formula	symmetry	system	method	remark	result
Mn_W–H_ad complex in free-standing monolayer 2H-WS2	-	-	r2SCAN+rVV10	a lower bound, as the guest's own compounds aren't counted; not checked against measurements	formation energy when neutral (W-rich, with Mn from α-Mn and H from H2 gas) 2.26 eV; formation energy when neutral (S-rich, with Mn from α-Mn and H from H2 gas) -0.29 eV
ZrRhGa	P-62m, No. 189	r2SCAN structure	HSE06 + Boltzmann transport with a constant mean free path	not checked against measurements	Δρ⊥/ρ0 (orbital, averaged over three axes, Bλ = 100 T·nm) 1.4 %; Δρ⊥/ρ0 (orbital, averaged over three axes, Bλ = 1000 T·nm) 40 %; longitudinal orbital magnetoresistance Δρ/ρ at Bℓ = 100 T nm, averaged over three axes 0.49 %; longitudinal orbital magnetoresistance Δρ/ρ at Bℓ = 1000 T nm, averaged over three axes 12 %
W	Pm-3n, No. 223	F–vacancy complex, the lowest of the inequivalent W sites, F next to 3 W	r2SCAN meta-GGA	-	d_min(F-W) 2.10 Å; off-centre distance of fluorine from the closest ideal tungsten site (vacated) 1.00 Å
slab model of the orthorhombic Pca21 Hf0.5Zr0.5O2 (011) surface (free-standing, 8 cation layers)	-	polar axis c, Hf and Zr in alternate planes, 1×2 cell, with 1 × (F⁻ added on the positive face and O replaced by F on the negative face) per 75 Å² cell	r2SCAN+rVV10	not checked against measurements	out-of-plane distance between metal-ion layers 1 and 2, numbered from the positively poled face 1.300 Å; out-of-plane distance between metal-ion layers 2 and 3, numbered from the positively poled face 2.129 Å; out-of-plane distance between metal-ion layers 3 and 4, numbered from the positively poled face 1.628 Å; out-of-plane distance between metal-ion layers 4 and 5, numbered from the positively poled face 1.905 Å; out-of-plane distance between metal-ion layers 5 and 6, numbered from the positively poled face 1.734 Å; out-of-plane distance between metal-ion layers 6 and 7, numbered from the positively poled face 1.951 Å
polar orthorhombic (Pca21) Hf0.5Zr0.5O2 with Ge on 3.12% of the cation sites and Ti on 3.12% of the cation sites	-	stress-free, one quasi-random Hf15Zr15GeTiO64 cell, single domain, axis 1 the long one and 3 along the polarization as counted from fluorite	GGA-PBEsol	not checked against measurements	C44 80 GPa; C55 74 GPa; C66 115 GPa
the aqueous cleavage of the Ga-P bond of Ga(OH)2(H2O)-PH2 (a cluster model of GaP) by OH⁻	-	2 further explicit waters, etchant at 1 mol/L, hydrolysis	DLPNO-CCSD(T)/CBS//B3LYP-D4 plus ωB97M-V/SMD solvation	this method missed its lab check; the metal has fewer neighbors than in many solids, so may react far more easily than its film; the metal may hold too few waters; ωB97M-V's barriers on metals are below measured ones	activation free energy at 25 °C (largest rise from the reactants or any earlier minimum) 100.5 kJ/mol; log10 of the per-bond transition state theory rate in s⁻¹ at 25 °C in 1 M etchant -4.8
gaseous Ta(O)Me2⁺	-	cation of: dimethyloxotantalum	ωB97M-V//ωB97X-D3(BJ)	-	GS spin multiplicity 1
gaseous Se(SiMe3)	-	name: (trimethylsilyl)selenium	PBE0-D3(BJ)//ωB97X-D3(BJ)	not checked against measurements	first vertical ionization energy 8.56 eV; adiabatic IE 8.37 eV; vertical electron affinity 2.14 eV; adiabatic electron affinity Eea 2.37 eV; VDE of the anion 2.57 eV
single Al impurity atom in densified SiO2 glass	-	charge 0, mean over cells' lowest sites	PBEsol on r2SCAN geometries	not checked against measurements; the glass is a bond-switching model	incorporation energy with respect to bulk Al 1.92 eV; dissolution energy with respect to a free Al atom -1.88 eV
tetragonal polymorph of HfO2 (P42/nmc) with cerium replacing 12.5% of the host cations	-	stress-free, one quasi-random Hf28Ce4O64 cell	r2SCAN+rVV10	the tetragonal cell is distorted, and is tetragonal only on average	Q_Bader(Ce), mean 2.41 e; Q_Bader(Hf), mean 2.73 e; Q_Bader(O), mean -1.35 e
reaction SiH2Cl2* → SiHCl2* + H* on Si-terminated ZrSi2(021) (axes c < a < b)	-	-	optB88-vdW//rev-vdW-DF2	the same calculation in rev-vdW-DF2 missed its lab check	activation energy (Ea) relative to the adsorbed reactant state 0.14 eV; ETS − E(gas-phase reactant) -0.37 eV
amorphous InGaZnO4 cooled from the melt at 3 K/ps	-	metal with a share of the trapped electrons at an O vacancy (charge 0)	r2SCAN meta-GGA	such values missed their lab check; a learned potential made the glass; some sites may ionize in a larger cell; some sites include a lasting rearrangement of the glass	absolute ⁶⁷Zn C_Q (mean of 11 sites where that metal is Zn) 16.2 MHz; minimum magnitude of the ⁶⁷Zn quadrupolar coupling constant C_Q over 11 sites where that atom is Zn 11.0 MHz; unsigned ⁶⁷Zn QCC (C_Q), max. over 11 Zn sites 22.9 MHz; standard deviation (1σ) of the magnitude of the ⁶⁷Zn quadrupolar coupling constant C_Q over 11 Zn sites 4.1 MHz
gas-phase dissociative electron attachment e⁻ + TiCl3(OiPr) → TiCl3 + OiPr⁻	-	-	PBE0-D3(BJ)//ωB97X-D3(BJ)	not checked against measurements	reaction threshold energy from thermochemistry at 0 K 2.39 eV
cubic AlAs	-	point defect Sb(As)	HSE06 hybrid DFT	-	only stable charge state 0.00 e
solid Re(CO)5Br	-	molecular crystal, space group Pnma, 4 formula units per primitive cell	PBE0-D4//rev-vdW-DF2	the same calculation in rev-vdW-DF2 missed its lab check on differences between like compounds	E_sub (no ZPE or thermal corrections) 99.0 kJ/mol; heat of sublimation at 298 K 94.2 kJ/mol; D4 contribution to ΔE_sub (static) 92.1 kJ/mol
monoclinic ZrO2	P21/c	Ti on Zr's site, charge -2, spin 1, about C1 symmetry, nucleus: Ti with 7 O at 2.15 to 2.35 Å, part of the defect and with the most spin	r2SCAN on HSE06 geometries	transition-metal guests' couplings missed their lab check; much of the isotropic part may be the PAW potential's error; the orbital term is left out, and may be large; in a test radical the isotropic part was over 25% off the all-electron value	⁴⁷Ti Fermi contact term a_iso 18.8 MHz